First-principles data

Compound, System, Method, Remark, Result
bare Ru(0001), "reaction PhPO3H2 → C6H6O3P* + H* (by C-H scission; PhPO3H2 = phenylphosphonic acid), 1.01 nm² cell", optB88-vdW//r2SCAN+rVV10, r2SCAN+rVV10 missed its lab check on barriers, barrier height measured from the adsorbed state 0.86 eV; ΔE‡ relative to the separated reactants -2.18 eV
an interstitial N2 molecule in amorphous In-Ga-Zn oxide (In:Ga:Zn = 2:1:3), "Fermi level at the conduction band minimum, against N2 gas", HISS, a learned potential made the glass; not checked against measurements; without dispersion, site-to-site spread (1σ) in formation energy next to voids for charge state 0 0.56 eV